First-principles data

Calculations on Zn<sub>3</sub>Ti<sub>2</sub>O<sub>7</sub> (space group Cmc2<sub>1</sub>) with DD-r²SCANH with spin-orbit coupling yield a calculated band gap of 4.58 eV.